Al7BN8 in Cm, point defect Ba_Al, ordered compound, not a random alloy, Wyckoff site 4b, 4 × N at d_avg = 1.90 Å
functional: DD-RSH-CAM
dNN(Ba–N) at q = +3: 2.43 angstrom
Ba displacement from the ideal lattice site, charge state +3: 0.82 angstrom
dNN(Ba–N) at q = +2: 2.41 angstrom
Ba displacement from the ideal lattice site, charge state +2: 0.80 angstrom
dNN(Ba–N) at q = 0: 2.33 angstrom
Ba displacement from the ideal lattice site, charge state 0: 0.24 angstrom